Cadmium at the hafnium position in monoclinic HfO₂ (in the q = 0 charge state) was studied in DFT (r2SCAN), where its Bader effective charge of an individual O atom at a distance of 2.1 Å from the defect center equals -1.25 e, its O Bader charge averaged over 2 atoms located 2.2 Å from the center of the defect equals -1.29 e, its O Bader charge averaged over 2 atoms located 2.3 Å from the center of the defect equals -1.32 e, its Bader effective charge of an individual O atom at a distance of 2.4 Å from the defect center equals -1.33 e, its Bader effective charge of an individual O atom at a distance of 3.0 Å from the defect center equals -0.70 e and its Hf Bader charge averaged over 2 atoms located 3.4 Å from the center of the defect equals 2.65 e.